Compound & Case & Functional & Remark & Result \\
\hline
methylated amorphous SiO$_{2}$ with 2.8 Si-CH$_{3}$/nm² and 1.4 OH/nm² (model of SiOCH) & reaction O-H* + HfCl4 → O-HfCl3* + HCl, supercell area of 1.45 nm² & optB88-vdW//r2SCAN+rVV10 & r2SCAN+rVV10 missed its lab check on barriers; one patch of a glass that a learned potential made; the slab may have a lower form & activation barrier (from the adsorbed state) 0.64 eV; transition-state energy (relative to the separated reactants) -0.39 eV \\
non-crystalline Si$_{3}$N$_{4}$ with surface concentrations [NH$_{2}$] = 4.3 nm⁻² and [NH] = 4.3 nm⁻² & etch step (*N)2(*NH)Si(NH2) + HF(g) → (*N)2(*NH)SiF + NH3(g) (HF replacing NH2, with a neighbouring group of the surface as the proton's relay), Si site with initial Si-N bond lengths of 1.71, 1.71, 1.81 and 1.85 Å, cleavage of the 1.71 Å bond, 1.16 nm² surface cell & r2SCAN+rVV10 & this method missed its lab check on barriers; its edge-sharing tetrahedra may be unusually reactive; one patch of a glass that a learned potential made; one site of one small amorphous model; other bonds change too; the surface is metastable, as it has a lower form & activation barrier (from an intermediate) 1.38 eV; transition-state energy (relative to the separated reactants) 0.34 eV; reverse barrier (from an intermediate) 1.79 eV \\
amorphous WO$_{3}$ with 4.1 OH/nm² (model of the native oxide on W) & reaction O-H* + MoOCl4 → O-MoCl4(OH)*, supercell area of 1.46 nm² & ωB97M-V//r2SCAN+rVV10 & r2SCAN+rVV10 missed its lab check on barriers; one patch of a glass that a learned potential made; other bonds change too; the saddle may be that of another motion & activation barrier (from the adsorbed state) 1.27 eV; transition-state energy (relative to the separated reactants) 0.24 eV \\
clean In$_{2}$O$_{3}$(111), bixbyite (D5_3) structure & ligand transfer O* + NbF5 → O-NbF4* + F*, which hands F to a top In atom (originally bonded to 5 O), cell area 1.78 nm² & RPBE//r2SCAN+rVV10 & not checked against measurements; a higher saddle may lie on the way & activation barrier (from the adsorbed state) 0.93 eV; transition-state energy (relative to the separated reactants) -0.04 eV; reverse barrier 0.79 eV \\
otherwise bare Si(001)-(2×1) & reaction B(C2H5)2* → BC2H5* + H* + C2H4(g) (β-hydride elimination; the group's β H atom goes to a surface Si atom that is two bonds from its site) at the two atoms of one dimer (Si-B(C2H5)2 and Si-H), surface supercell of 2.36 nm² & RPBE//r2SCAN+rVV10 & not checked against measurements; the path was followed in a higher electronic state; the saddle covers only part of the step & activation barrier 1.70 eV; reverse barrier (from the adsorbed products) 0.78 eV; overall barrier (largest rise from any state to a later one, desorption included) 1.99 eV \\
clean TiN(100) & reaction Ru(chd)(CO)3 → C9H7O3Ru* + H* (by C-H scission, on the surface's metal atoms; Ru(chd)(CO)3 = tricarbonyl(1,3-cyclohexadiene)ruthenium) at a full inhibitor layer of acetic acid (bound by AcOH → C2H3O2* + ½ H2; 5.6 per nm²), supercell area of 1.78 nm² & rev-vdW-DF2//r2SCAN+rVV10 & not checked against measurements; from a constrained structure, not a true saddle; its electronic state is in doubt & activation barrier (from the adsorbed state) 4.09 eV \\
H-capped germanium (100)-(2×1) surface, one H on each atom of the dimers & reaction PH3 → PH2* + H*, supercell area of 1.28 nm² & rev-vdW-DF2//r2SCAN+rVV10 & r2SCAN+rVV10 missed its lab check on barriers & activation barrier (from the adsorbed state) 1.21 eV; transition-state energy (relative to the separated reactants) 1.00 eV \\
clean Si(001)-2×1 & reaction H2O(g) → OH* + H* (dissociative adsorption) at neighbouring atoms of two dimers in one row (bare Ge and bare Ge), 2.36 nm² cell & HSE06-D3(BJ)//r2SCAN+rVV10 & r2SCAN+rVV10 missed its lab check on barriers; a state with two lone dangling bonds may have a lower, spin-polarized form; the adsorbed state is at another site & activation barrier (from the adsorbed state) 1.22 eV \\